Computed values

D022 VAl3 (space group I4/mmm) / PBE (remark: doubtful) / density of states within about 0.2 eV of the Fermi level: 0.209 states/eV per atom
hexagonal hafnium tungsten aluminum carbide HfWAlC (space group P-6m2) / PBEsol / phonon-limited resistivity at 300 K: 60.7 μΩ cm